## intermetallic SrCa<sub>2</sub>Ag<sub>6</sub> (space group P6/mmm)
r2SCAN meta-GGA results
small-sphere absorption in water over the 400–700 nm range: 30 μm²/μm³
small-sphere absorption in water over the 700–1350 nm range: 7.9 μm²/μm³

## intermetallic La<sub>4</sub>CoRu (space group P2<sub>1</sub>/c)
r2SCAN meta-GGA results
small-sphere absorption in water over the 400–700 nm range: 15 μm²/μm³
small-sphere absorption in water over the 700–1350 nm range: 3.9 μm²/μm³

## YCoSi (space group P4/nmm)
r2SCAN meta-GGA results
small-sphere absorption in water over the 400–700 nm range: 19 μm²/μm³
small-sphere absorption in water over the 700–1350 nm range: 7.1 μm²/μm³

## hafnium zirconium gold nitride (Hf<sub>2</sub>ZrAuN) (space group P4/mmm)
r2SCAN meta-GGA results
small-sphere absorption in water over the 400–700 nm range: 12 μm²/μm³
small-sphere absorption in water over the 700–1350 nm range: 5.3 μm²/μm³

## intermetallic NbNi<sub>6</sub>Zn<sub>5</sub> (space group P2/m)
r2SCAN meta-GGA results
small-sphere absorption in water over the 400–700 nm range: 13 μm²/μm³
small-sphere absorption in water over the 700–1350 nm range: 4.3 μm²/μm³

## TiZrAsP (space group P6<sub>3</sub>mc)
r2SCAN meta-GGA results
small-sphere absorption in water over the 400–700 nm range: 14 μm²/μm³
small-sphere absorption in water over the 700–1350 nm range: 5.5 μm²/μm³

## calcium manganese phosphide (CaMn<sub>6</sub>P<sub>4</sub>) (space group P-6m2)
r2SCAN meta-GGA results
small-sphere absorption in water over the 400–700 nm range: 15 μm²/μm³
small-sphere absorption in water over the 700–1350 nm range: 5.6 μm²/μm³

## L10 GaFeNi<sub>2</sub> (space group I4/mmm)
r2SCAN meta-GGA results
small-sphere absorption in water over the 400–700 nm range: 15 μm²/μm³
small-sphere absorption in water over the 700–1350 nm range: 8.0 μm²/μm³

## PtCu4Zn4 (space group I4/mmm)
r2SCAN meta-GGA results
small-sphere absorption in water over the 400–700 nm range: 24 μm²/μm³
small-sphere absorption in water over the 700–1350 nm range: 1.7 μm²/μm³

## intermetallic LaCu<sub>7</sub>Zn<sub>5</sub> (space group Imm2)
r2SCAN meta-GGA results
small-sphere absorption in water over the 400–700 nm range: 21 μm²/μm³
small-sphere absorption in water over the 700–1350 nm range: 2.9 μm²/μm³

## intermetallic Mo<sub>12</sub>NiAl<sub>3</sub> (space group Pmmm)
r2SCAN meta-GGA results
small-sphere absorption in water over the 400–700 nm range: 9.0 μm²/μm³
small-sphere absorption in water over the 700–1350 nm range: 3.1 μm²/μm³

## calcium zinc germanide (Ca<sub>3</sub>Zn<sub>9</sub>Ge<sub>2</sub>) (space group Immm)
r2SCAN meta-GGA results
small-sphere absorption in water over the 400–700 nm range: 15 μm²/μm³
small-sphere absorption in water over the 700–1350 nm range: 3.9 μm²/μm³

## Hf3Mo2Au (space group P4/mmm)
r2SCAN meta-GGA results
small-sphere absorption in water over the 400–700 nm range: 14 μm²/μm³
small-sphere absorption in water over the 700–1350 nm range: 4.9 μm²/μm³

## lanthanum gold zinc silicide (La<sub>2</sub>Au<sub>4</sub>ZnSi<sub>3</sub>) (space group P-4m2)
r2SCAN meta-GGA results
small-sphere absorption in water over the 400–700 nm range: 16 μm²/μm³
small-sphere absorption in water over the 700–1350 nm range: 8.1 μm²/μm³

## palladium titanium nitride (PdTi<sub>6</sub>N<sub>4</sub>) (space group Cmcm)
r2SCAN meta-GGA results
small-sphere absorption in water over the 400–700 nm range: 19 μm²/μm³
small-sphere absorption in water over the 700–1350 nm range: 5.1 μm²/μm³

## intermetallic Hf<sub>2</sub>MoAl (space group P4/mmm)
r2SCAN meta-GGA results
small-sphere absorption in water over the 400–700 nm range: 9.0 μm²/μm³
small-sphere absorption in water over the 700–1350 nm range: 5.9 μm²/μm³

## intermetallic La<sub>2</sub>Ni<sub>3</sub>RuSn<sub>4</sub> (space group P-4m2)
r2SCAN meta-GGA results
small-sphere absorption in water over the 400–700 nm range: 19 μm²/μm³
small-sphere absorption in water over the 700–1350 nm range: 6.2 μm²/μm³

## intermetallic AgIn<sub>2</sub>Sn (space group P-3m1)
r2SCAN meta-GGA results
small-sphere absorption in water over the 400–700 nm range: 9.7 μm²/μm³
small-sphere absorption in water over the 700–1350 nm range: 1.9 μm²/μm³

## intermetallic SrAg<sub>6</sub>In<sub>2</sub> (space group P4/mmm)
r2SCAN meta-GGA results
small-sphere absorption in water over the 400–700 nm range: 28 μm²/μm³
small-sphere absorption in water over the 700–1350 nm range: 3.8 μm²/μm³

## Ru2Si (space group C2/m)
r2SCAN meta-GGA results
small-sphere absorption in water over the 400–700 nm range: 8.0 μm²/μm³
small-sphere absorption in water over the 700–1350 nm range: 3.3 μm²/μm³

## Pt6In2B (space group Fm-3m)
r2SCAN meta-GGA results
small-sphere absorption in water over the 400–700 nm range: 16 μm²/μm³
small-sphere absorption in water over the 700–1350 nm range: 2.5 μm²/μm³

## lanthanum gold aluminum germanide (La<sub>2</sub>AuAl<sub>6</sub>Ge<sub>4</sub>) (space group R-3m)
r2SCAN meta-GGA results
small-sphere absorption in water over the 400–700 nm range: 11 μm²/μm³
small-sphere absorption in water over the 700–1350 nm range: 5.9 μm²/μm³

## intermetallic WPt<sub>6</sub>Cu (space group P4/mmm)
r2SCAN meta-GGA results
small-sphere absorption in water over the 400–700 nm range: 7.5 μm²/μm³
small-sphere absorption in water over the 700–1350 nm range: 2.3 μm²/μm³

## NbV4Mo3 (space group Pmmm)
r2SCAN meta-GGA results
small-sphere absorption in water over the 400–700 nm range: 10 μm²/μm³
small-sphere absorption in water over the 700–1350 nm range: 4.2 μm²/μm³